First-principles data

1. tetragonal Pt2PdFe [#123]: r²SCAN+SOC net magnetic moment 1.1 μB/atom